Computed values

With PET-OMat-S (machine-learned potential), we obtain for Ta₂Cr₃Fe in R-3m, No. 166 a polycrystalline shear modulus in the Voigt-Reuss-Hill approximation of 69.52 GPa, a Young's modulus (Voigt–Reuss–Hill average) of 189.2 GPa, a stiffness matrix element C11 of 318.1 GPa, a stiffness matrix element C12 of 178.9 GPa, a stiffness matrix element C13 of 181.6 GPa and a stiffness matrix element C33 of 317.4 GPa. With MACE-MPA-0 (machine-learned potential), we obtain for Ni₆CoSi₇ in P4/mmm, No. 123 a polycrystalline shear modulus in the Voigt-Reuss-Hill approximation of 20.79 GPa, a Young's modulus (Voigt–Reuss–Hill average) of 60.02 GPa, a stiffness matrix element C11 of 195.4 GPa, a stiffness matrix element C12 of 184.6 GPa, a stiffness matrix element C13 of 172.9 GPa and a stiffness matrix element C33 of 174.9 GPa.